Simulation summary

intermetallic PtCoFe6 (space group R-3m) was studied in PET-OMat-S (machine-learned potential), where its shear modulus (Hill average) equals 79.51 GPa, its Young's modulus (Hill average) equals 205.9 GPa, its elastic constant C11 equals 290.6 GPa, its elastic constant C12 equals 114.3 GPa, its elastic constant C13 equals 95.46 GPa and its elastic constant C33 equals 313.5 GPa.
Within MACE-MPA-0 (machine-learned potential), intermetallic AuCuSn2 (space group P-3m1) is found to have a shear modulus (Hill average) of 17.83 GPa, a Young's modulus (Hill average) of 49.29 GPa, an elastic constant C11 of 89.29 GPa, an elastic constant C12 of 66.41 GPa, an elastic constant C13 of 52.04 GPa and an elastic constant C33 of 108.7 GPa.
Within EAM (force field), L12 Fe3Pt (space group Pm-3m) is found to have a shear modulus (Hill average) of 36.03 GPa, a Young's modulus (Hill average) of 100.5 GPa, an elastic constant C11 of 170.1 GPa, an elastic constant C12 of 153.4 GPa, an elastic constant C44 of 84.19 GPa and a Poisson's ratio (Hill average) of 0.395.
Within PET-OMat-S (machine-learned potential), As1 Li1 Se2 (space group R-3m) is found to have a shear modulus (Hill average) of 27.27 GPa, a Young's modulus (Hill average) of 67.58 GPa, an elastic constant C11 of 93.23 GPa, an elastic constant C12 of 26.95 GPa, an elastic constant C13 of 21.11 GPa and an elastic constant C33 of 68.73 GPa.